Simulation summary

- BaNb2O6 (Pmma), +0.8% biaxial strain in the (010) plane: r²SCAN (remark: doubtful: the result may have an error that comes from the set-up or the analysis) mean electron mass 0.67 m_e
- Pb2Hf2ZrO8 (C2/m), at 5 GPa: HSE onset of strong absorption (10 per μm) 5.052 eV, reflectance at 589 nm 13.12 %, refractive index at 589 nm 2.136, extinction coefficient at 589 nm 0.000, refractive index at 193 nm 2.778, extinction coefficient at 193 nm 0.864
- Hf2Ni3Si4 (P-3m1): SCAN density of states within about 0.2 eV of the Fermi level 0.327 states/eV per atom
- LaTlS2 (R-3m), on the lattice of LaTlSe2: optB88-vdW hole mass (harmonic mean over directions) 0.469 m_e, shear modulus (Hill average) 17.71 GPa, Young's modulus (Hill average) 43.63 GPa, elastic constant C11 61.64 GPa, elastic constant C12 15.75 GPa
- SbAl2NAs2 (Imm2): HSE theoretical band gap 0.00 eV
- C11H8BrN3O (P-1), at 2 GPa: HSE06+D3 theoretical band gap 3.06 eV
- Sr4Hf3O10 (I4/mmm), +1% biaxial strain in the (110) plane, other dimensions held: r²SCAN hole mass (harmonic mean over directions) 1.390 m_e, energy relative to the unstrained cell 2.967 meV/atom, mean in-plane stress, positive in tension 3.497 GPa
- C3H20Cl2N2O5Pt (P-1), at 1 GPa: rVV10 lowest optical phonon at the zone centre (negative if imaginary) -138.3 cm⁻¹
- In3Al3P2As4 (P3m1), -1.5% biaxial strain in the (0001) plane: PBEsol+D3(BJ) theoretical smallest direct gap 0.685 eV
- Fe5CoNi (Cm), -1.5% biaxial strain in the (100) plane: r²SCAN volume 11.4 Å³/atom
- MnGeF4 (C2/c): GGA-PBEsol lattice constant a 7.183 Å, lattice constant b 11.05 Å, lattice constant c 5.280 Å, density 4.243 g/cm³, mean distance to the nearest neighbour 2.105 Å, β of the conventional cell 130.5 °
- Mg2FeTaN4 (P2/m): SevenNet-0 (machine-learned potential) (remark: not the ground state) bulk modulus 160 GPa